DFT results

formula; symmetry; case; functional; remark; result
Sb in place of one Si atom 0.4 Å below the Si-terminated TaSi2(10-12) surface; -; -; rev-vdW-DF2; -; "perpendicular height of antimony measured from the outermost atoms of the clean surface 0.10 Å; deviation of the antimony atom from the regular lattice position 0.47 Å; d_min(Sb–Si) 2.81 Å; d_min(Sb–Ta) 2.91 Å; net charge on antimony (Bader partitioning) -0.29 e; maximum host-atom displacement 0.05 Å"
decomposition of chemisorbed or physisorbed CH₂CCCHCHC to surface-bound CHCCCHCHC and H on Al/Ir-terminated IrAl(110); -; -; rev-vdW-DF2; not checked against measurements; ΔE_rxn (species adsorbed separately) 0.21 eV
near-interface oxygen vacancy at SiO₂/4H-SiC(112̄0); -; 0.6 Å from interface 1 in a-SiO₂, coordinated by 2 Si; r²SCAN; "one site in one model; shallow levels aren't counted"; charge state of lowest formation energy for EF from Ev to Ec of 4H-SiC 0.00 e
reaction MoCp2* + O* → Mo(cyclo[CCHCHCHCH])(Cp)* + OH* on Mo(111); -; -; harmonic transition-state theory on r2SCAN+rVV10//rev-vdW-DF2; "the same calculation in rev-vdW-DF2 missed its lab check on barriers; a lower minimum than the products' lies just after the saddle"; base-10 logarithm of the per-site reverse rate constant in s⁻¹ at 300 °C and unit coverages 8.0
(101)-oriented α-cristobalite SiO₂ with a single-silanol surface concentration of 4.9 × 10¹⁴ cm⁻²; -; "surface O atom (bonded to Si, and to Si of the adsorbate; 0.4 Å below the adsorbate-free surface's top heavy atom) beside the adsorbed product of the step O-H* + Si(OEt)4 → O-Si(OEt)3* + EtOH, surface concentration Γ = 0.61 nm⁻²"; PBEsol ΔSCF on r2SCAN+rVV10 geometries; "its lab check passed, but had no case like this; the product may have lower forms"; "binding energy Eb of the oxygen 1s level with respect to the vacuum level of the surface without adsorbates (calibrated to one measured line) 538.01 eV; O 1s BE shift from the substrate signal 0.07 eV"
cubic Y₂O₃; Ia3̄; interstitial Si, ground-state configuration along the migration path; HSE; not checked against measurements; "defect relaxation volume in charge state +4 at EF = E_VBM 22.0 Å³; ΔV_rel (q = +4, EF = EC) 40.6 Å³"
monoclinic Ga₂O₃; -; Ga monovacancy, charge +2, spin 3/2, on the Ga site with 4 O at a mean 1.84 Å, about C1 symmetry, nucleus: Ga with 6 O at 1.85 to 2.22 Å, part of the defect, 3.5 Å from the atom with the most spin; HSE; "a lower, rearranged state exists; the state is in doubt; the ground state is unsure; the isotropic part lacks core polarization"; "⁶⁹Ga principal hyperfine coupling constant (smallest in magnitude) -38.4 MHz; ⁶⁹Ga principal hyperfine coupling constant (second largest in magnitude) -39.1 MHz; largest-magnitude principal value of the ⁶⁹Ga hyperfine tensor -41.4 MHz"
missing O atom near the interface of amorphous Al₂O₃ with amorphous InGaZn₄O₇; -; 0.4 Å into the amorphous Al2O3 from interface 2, total charge +1, reaction: H in the O vacancy → the vacancy + H on a nearby anion; r2SCAN + harmonic transition-state theory; "one path at one site in one model; only H's modes are counted; no tunnelling; not checked against measurements"; "forward H/D kinetic isotope effect at 125 °C 1.9; forward H/D kinetic isotope effect at 400 °C 1.6; kinetic isotope effect on the reverse rate constant, kH/kD, at 125 °C 4.3; kinetic isotope effect on the reverse rate constant, kH/kD, at 400 °C 2.5"
Si; -; defect pair of interstitial H and interstitial C, charge 0, spin 1/2, about C1 symmetry, nucleus: Si with 1 C at 1.84 Å and 2 Si at 2.28 Å, with the most spin; PBEsol on HSE06 geometries; -; site spin magnetisation (Voronoi-cell integration) 0.303 electrons
gaseous GaMe(O2CH); -; name: (formato)(methyl)gallium; binary-encounter-Bethe (BEB) theory on Hartree-Fock orbitals with an ωB97M-V threshold; not checked against measurements; "Maxwellian electron-impact ionization rate coefficient at Te = 2 eV 3.4e-16 m³/s; Maxwellian electron-impact ionization rate coefficient at Te = 3 eV 2.1e-15 m³/s; Maxwellian electron-impact ionization rate coefficient at Te = 5 eV 1.2e-14 m³/s; Maxwellian electron-impact ionization rate coefficient at Te = 10 eV 6.4e-14 m³/s"
superlattice of alternating (001) layers of rock-salt MgO and BeO; -; 3 + 1 cation layers per period, relaxed at zero stress, P21; HSE06 on r2SCAN+rVV10 geometries; "not checked against measurements; functionals give different space groups"; calculated VBM–CBM gap 6.3 eV
cyclo[CH(CH2CH3)CH2CH2CH2CH2] adsorbed on Ru(10-15); -; -; rev-vdW-DF2; -; "smallest bond length between C of the adsorbate and Ru of the surface 2.54 Å; smallest bond length between H of the adsorbate and Ru of the surface 2.00 Å; longest intra-adsorbate C-C bond length 1.55 Å; intra-adsorbate C–H bond length 1.14 Å"
lone Cu adatom on Cu(100) strained biaxially by −3%; -; -; r2SCAN+rVV10; this method missed its lab check on metal adatoms; Ead, free-atom reference (negative for exothermic adsorption) -3.392 eV
Al8Mo3; C2/m; stoichiometric crystal, cell with β = 101°; PBEsol + transition-state theory with r2SCAN vibrations; "the same calculation in r2SCAN missed its lab check on diffusion in compounds; a lower path may exist"; "local Arrhenius slope −kB ∂ln D/∂(1/T) at 300 °C for net-transport, non-tracer D of Al along c 3.15 eV; log10 of the mass-transport (non-tracer) diffusion coefficient of Al along the c axis in cm²/s at 100 °C -44.6; log10 of the mass-transport (non-tracer) diffusion coefficient of Al along the c axis in cm²/s at 300 °C -29.8; log10 of the mass-transport (non-tracer) diffusion coefficient of Al along the c axis in cm²/s at 400 °C -25.7"
2H-MoS2; P63/mmc; Au on Mo's site; HSE; "spin-orbit coupling matters here, and is left out; less sure for a partly filled d or f shell"; "acceptor ionization energy (0/-1) 0.71 eV; (0/-1) CTL below the CBM 0.74 eV"
amorphous hydrogenated silicon nitride (SiN:H) with 20 atomic percent hydrogen (simulation cell Si₄₄N₆₂H₂₆); -; reaction Si-H + H2 → Si-H + H2 of one molecule with one Si-H bond, minimum over the sampled bonds of this type; rev-vdW-DF2 on r2SCAN+rVV10 geometries; "barely checked against measurements; the glass is a bond-switching model; probably about 0.2 eV too low, to judge by coupled cluster on molecules"; relative TS energy ΔETS (w.r.t. the gas-phase reactant and guest-free glass) 1.78 eV